Computed values

- YAlCO in R$\bar{3}$m, (11$\bar{2}$0) face, 6.9 Å film: DFT-HSE06 mean distance to the closest neighbouring atom 1.962 Å, geometric slab thickness excluding atomic radii 5.202 Å, closest atom–atom distance 1.743 Å